{"formula": "(20-1) monoclinic CoGa3(NO2)4(NO3)16 surface", "sg": "C2", "case": "nonmagnetic calculation", "xc": "r²SCAN+rVV10", "surface energy [J/m²]": 0.2}
{"formula": "orthorhombic intermetallic Fe5Ga", "sg": "Cmmm", "xc": "r²SCAN", "shear modulus [GPa]": 60, "Young's modulus [GPa]": 160}
{"formula": "monoclinic Bi7Cu16O28(PO4)", "sg": "C2", "xc": "r²SCAN+U", "density [g/cm³]": 7.74, "energy above competing phases [meV/atom]": 93}
{"formula": "NbPt3", "sg": "Pmmn", "case": "(100) surface", "xc": "GGA-PBEsol", "work function [eV]": 5.1}
{"formula": "cubic K2Pb2O3 (potassium lead oxide)", "sg": "I213", "xc": "r²SCAN", "formation energy [eV per atom]": -1.4}
{"formula": "monoclinic Lu6N5 (lutetium nitride)", "sg": "C2/m", "case": "(131) surface", "xc": "r²SCAN", "work function [eV]": 2.3}
{"formula": "monoclinic CaGe3S4", "sg": "Pm", "xc": "r²SCAN+rVV10", "formation energy [eV per atom]": -0.8}
{"formula": "Mg3Hg2Se5", "sg": "I-4m2", "xc": "r²SCAN+rVV10", "density [g/cm³]": 5.31, "energy above competing phases [meV/atom]": 32, "cohesive energy [eV/atom]": 3.00}
{"formula": "monoclinic Ba2LaRuO6 (barium lanthanum ruthenium oxide)", "sg": "C2/m", "case": "He in an interstitial position", "xc": "SCAN", "binding energy of one added He atom [eV]": -1.11, "volume that one added He atom takes up [Å³]": 4.9, "change of the cell's net moment with one He atom added [μB]": 0.00}
{"formula": "Li3CuAg4", "sg": "I4/mmm", "xc": "r²SCAN", "calculated band gap [eV]": 0.0}
{"formula": "(10-14) rhombohedral Tm2GeTe surface", "sg": "R-3m", "xc": "RPBE", "adsorption energy of H by RPBE [eV]": 0.19, "adsorption energy of NH by RPBE [eV]": 0.00, "adsorption energy of H less that of NH by RPBE [eV]": 0.20}
{"formula": "rhombohedral Rb3CuSe2 (rubidium copper selenide)", "sg": "R-3c", "xc": "HSE", "calculated least direct gap [eV]": 2.85}